amorphous indium gallium zinc oxide with an atomic ratio of In:Ga:Zn = 3:2:1, In atom (bonded to 6 O; 1.88 Å from the defect) at an O vacancy (charge +2; the missing O was bonded to 1 In and 2 Ga; nearest metals In at 1.9 Å, Ga at 2.2 Å, Ga at 2.7 Å, Ga at 3.4 Å and Ga at 3.5 Å); HSE06 on r2SCAN geometries (remark: such values missed their lab check, which had only other elements; a learned potential made the glass; includes a lasting rearrangement of the glass); ¹¹⁵In NQCC (C_Q) 197 MHz
Cu on the Co sublattice at the coincidence-site interface of B20 CoSi(001) and O-terminated α-quartz SiO2(0001), areal solute density 1/1.54 nm⁻², commensurate 8:7 surface cells, θ = 0°, ε(SiO2) = 2.9%, 1.8%; DFT (PBEsol) (remark: the same calculation in r2SCAN missed its lab check; an idealized interface, with no sites tried inside the SiO2; the partner has distorted; the host has moments that may be an artifact; the interface was relaxed in a higher electronic state; the fracture surfaces are metastable; the conductor would break within itself first; the bare oxygen-rich face may have a lower form); Rice-Wang ΔW_sep per solute, solute retained on the cleaved CoSi surface (< 0 embrittling) -0.28 eV
ordered Hf0.5Zr0.5O2 [Pc, No. 7], Cr incorporated on the Hf sublattice (Cr(Hf)), polar orthorhombic phase, Hf and Zr in alternate (001) planes, charge -1, spin 3/2, about C1 symmetry, nucleus: Zr with 7 O at 2.04 to 2.27 Å, 3.36 Å from the atom with the most spin; DD-PBE0 on HSE06 geometries (remark: not checked against measurements); ⁹¹Zr quadrupole coupling constant C_Q -22.1 MHz
reaction CpNi(NO)(g) + HCOOH(g) → Ni(HCOO)(NO)(g) + C5H6(g); ωB97M-V//ωB97X-D3(BJ) (remark: this method missed its lab check on activation energies; spin-contaminated; part of the path wasn't followed, so the barrier may be higher); activation enthalpy ΔH‡ at 298 K for the singlet pathway from isolated reactants 70.8 kJ mol⁻¹
Cl_N substitutional defect at the (11-21) twin boundary in WC-type TaN, one segregated atom for every 0.66 nm² of boundary; r2SCAN meta-GGA (remark: not checked against measurements; the host has moments that may be an artifact); free-surface minus interface segregation energy per solute atom (Rice-Wang, negative = embrittling), with the most stable site on either fracture surface -5.24 eV; ΔW_sep per unit area with the solute on its preferred fracture surface, at the most stable site -1.27 J/m^2; free-surface segregation energy ΔE_seg^FS in TaN, relative to the solute on a substitutional bulk site, for the most stable site on either fracture surface (negative = segregation favored) -6.75 eV
Ni on the Si site at the (113) twin boundary in C54 TiSi2, lowest-energy site, 0.72 nm² per solute atom, axes labelled so a < b < c; r2SCAN meta-GGA; smallest Ni-Si spacing around the Ni solute 2.23 Å; smallest Ni-Ti spacing around the Ni solute 2.61 Å; Bader charge of solute Ni -1.03 e; atomic volume of the Ni solute (Voronoi) 11.5 Å^3
TaF* decomposition into Ta* and F* on the Al-terminated (110) surface of Al3Ta precovered with 9.3 C atoms per nm², lateral cell area: 1.4 nm²; harmonic transition-state theory on rev-vdW-DF2 (remark: this method missed its lab check on clean surfaces' barriers; the surface itself rearranges; the layer rearranges into a lower form than its reference; an adsorbed state may be short-lived; the layer has a lower arrangement that the search missed; the barrier may be too high, as the path starts above the reactants' lowest state; the saddle has no imaginary mode on a rigid slab; counts from the reactant's rearranged layer; the top may be too high, as its layer is in a higher form than the reactant's; the search may have missed a lower arrangement of the layer; may include a further rebuilding of the surface; the barrier may be too low, as DFT didn't follow the whole path); log10(k_f/s⁻¹) at 200 °C -4.9; log10(k_f/s⁻¹) at 300 °C -1.9; log10(k_f/s⁻¹) at 400 °C 0.2
A-type La2O3, Sn incorporated on the La sublattice (Sn(La)), defect charge -2, electron spin 1/2, point symmetry ~C1; DD-PBE0 on HSE06 geometries (remark: this charge is never the stable one); combined contribution of all lanthanum atoms to the net spin magnetisation 0.18 electrons; combined contribution of all oxygen atoms to the net spin magnetisation 0.41 electrons; combined contribution of all tin atoms to the net spin magnetisation 0.41 electrons